{"compound": "amorphous InGaZnO4 of low density (5.53 g/cm³)", "system": "O atom (neighbours In at 2.03 Å (which has 6 O), In at 2.04 Å (5 O), In at 2.19 Å (5 O)), defect-free, quenched sample 4, 1 eV broadening, energy scale calibrated to ZnO's measured peak", "method": "r2SCAN with a full core hole", "remark": "such values missed their lab check; a learned potential made the glass", "onset of the O K-edge absorption (where the cross-section reaches 0.25 Mb) [eV]": 530.99, "centroid of the O K-edge absorption (over 528 to 548 eV) [eV]": 538.32, "peak energy of the O K-edge absorption (1st of 4 peaks) [eV]": 532.3, "peak energy of the O K-edge absorption (2nd of 4 peaks) [eV]": 536.8, "peak energy of the O K-edge absorption (3rd of 4 peaks) [eV]": 539.6, "peak energy of the O K-edge absorption (4th of 4 peaks) [eV]": 545.4}